Simulation summary

Task: estimate the r2SCAN+rVV10 result for a Cl atom (bonded to 3 Cu of the surface) of reacted ClF (split into F (on Cu) and Cl (on Cu)) on clean Cu(111) surface (adsorbed at a surface density of 1.14 × 10¹⁴ per cm²) (remark: other products may be lower).
Answer: shortest Cl–Cu bond length to the surface 2.34 angstrom, maximum bond length r_max(Cl–Cu_surf) 2.39 angstrom and vertical position with respect to the top non-H surface atom prior to adsorption 1.9 angstrom